Within scalar-relativistic r2SCAN, a single gas-phase pair of neutral Li and Lu atoms (lowest state found, E_int/Vnn, with Vnn the nuclear repulsion energy) (remark: not checked against measurements) is found to have a screening function (0.125 Å apart) of 0.368, a screening function (0.15 Å apart) of 0.316, a screening function (0.2 Å apart) of 0.234, a screening function (0.25 Å apart) of 0.176, a screening function (0.3 Å apart) of 0.137 and a screening function (0.35 Å apart) of 0.109.

Within r2SCAN on HSE06 geometries, Si on Ga's site next to a vacancy of Ga in wurtzite GaN [P63mc] (charge +1, spin 3/2, about C1 symmetry) (remark: a state with opposed spins is lower; the ground state is unsure) is found to have a net spin on all the Ga atoms of -0.05 electrons, a net spin on all the N atoms of 3.05 electrons and a net spin on all the Si atoms of 0.00 electrons.

An In atom (bonded to 6 O; 3.34 Å from the defect) at an O vacancy holding one H (charge -1; as H on metal; the missing O was bonded to 3 In and 1 Zn; nearest metals In at 1.7 Å, Zn at 2.0 Å, Zn at 2.2 Å, Zn at 2.7 Å and Zn at 3.0 Å) in amorphous In-Zn mixed oxide with a molar In-to-Zn ratio of 1:3 was studied in HSE06 on r2SCAN geometries (remark: such values missed their lab check, which had only other elements; a learned potential made the glass; it may ionize in a larger cell; metals trap two of the electrons, and in HSE06 such forms are almost never as stable as charge +1), where its quadrupole coupling C_Q of ¹¹⁵In equals 149 MHz.

the gas-phase ion-pair formation e⁻ + Pd(allyl)(OH) → Pd(allyl)⁺ + OH⁻ + e⁻ was studied in r2SCAN-D4//ωB97X-D3(BJ) (remark: not checked against measurements), where its thermochemical threshold energy at 0 K equals 8.33 eV.

Within r2SCAN on HSE06 geometries, the complex formed by Al replacing Si and N replacing O in α-quartz SiO2 [P3_221] (charge +1, spin 1/2, about C1 symmetry, nucleus: O with 1 N at 1.34 Å and 1 Si at 1.73 Å, 1.34 Å from the atom with the most spin) is found to have a quadrupole coupling eQVzz/h of ¹⁷O of -13.2 MHz and a net spin on the atom (in its Voronoi cell) of 0.262 electrons.

Within HSE06 at r2SCAN's lattice, the complex formed by Al replacing Hf and Si replacing Hf in baddeleyite-type HfO2 (C1-symmetric defect with net charge -1) is found to have a mean distance from Si to 4 O neighbours (for the defect's Si) of 1.656 Å.

Within RPBE + dilute-defect thermodynamics, Ta2Si [I4/mcm] (0.2 at% Ta above stoichiometry) (remark: the same calculation in r2SCAN missed its lab check on diffusion in compounds) is found to have an effective activation energy at 300 °C of diffusion by the Ta vacancy, formation plus migration (in the basal plane) of 6.29 eV, an effective activation energy at 300 °C of diffusion by the divacancy, formation plus migration (in the basal plane) of 5.14 eV and an effective activation energy at 300 °C of diffusion by the Ta interstitial, formation plus migration (in the basal plane) of 7.52 eV.

the transition-state structure for the Si(CH3)3(NHSi(NH2)3) + HCl channel of the gas-phase SiCl(CH3)3 + Si(NH2)4 reaction (singlet path, step 2 of 2; second reactant: a molecular model of an amino group; surface modeled: silicon nitride) was studied in ωB97X-D3(BJ), where its H-Cl distance (bond that the reaction forms) equals 1.45 Å and its H-Cl Mayer bond order (bond that the reaction forms) equals 0.69.

The reaction O-H* + Ru(EtCp)2 → O-Ru(EtCp)* + EtCpH (Ru(EtCp)2 = bis(ethylcyclopentadienyl)ruthenium) at a full inhibitor layer of bis(dimethylamino)dimethylsilane (bound by SiMe2(NMe2)2 + H* → SiC4H12N* + C2H7N; 3.1 per nm²) on OH-terminated amorphous Ta2O5 (4.7 OH nm⁻²) (surface cell area 1.27 nm², p = 10 Pa) was studied in transition-state theory on HSE06-D3(BJ)//r2SCAN+rVV10 (remark: not checked against measurements; from a constrained structure, not a true saddle; one patch of a glass that a learned potential made; the slab has a lower form; with estimated vibrations), where its log10 of the rate constant of the reaction from the adsorbed state in s⁻¹ (250 °C) equals -52.0.

GaAs (F-43m) with Ge replacing 1.56% of the Ga atoms (3.4×10²⁰ cm⁻³) (periodic dopants in charge state q = 0, undoped lattice parameters from r2SCAN, w/o SOC) was studied in LAK on r2SCAN geometries (remark: not checked against measurements), where its calculated band gap of the undoped host equals 1.416 eV.

Within PBEsol, the band of the rock of NH2 bonded to Al (mixed with the wag of NH2 bonded to Al; bend of NH bonded to Al and Hf; the lower in wavenumber of 2 such; one mode per cell) at the reacting site after the step N-H* + Hf(NMe2)4 → N-Hf(NMe2)3* + HNMe2 on AlN(10-10), with one NH2 on each top Al and one H on each top N (0.9 nm² cell) (remark: not checked against measurements; the product may have lower forms; less sure, as it couples to atoms that were held) is found to have an infrared intensity (per cell, field normal to the surface) of 0.2 km/mol.

A Ga atom (neighbours O at 1.88, 1.91, 1.94, 1.95 and 2.06 Å; nearest metal Ga at 2.71 Å) in Ga2O3 in the amorphous state (defect-free, melt-quenched sample 4) was studied in r2SCAN ΔSCF (remark: not checked against measurements; a learned potential made the glass), where its core-level Ga 2p binding-energy shift (relative to its element's mean in the defect-free film) equals 0.12 eV.